Simulation summary

gaseous Mn(EtCp)(OH)⁻, quintet, anion of: (ethylcyclopentadienyl)(hydroxo)manganese | PBE0-D3(BJ)//ωB97X-D3(BJ) | relative electronic energy of the septet state (quintet = 0): 0.17 eV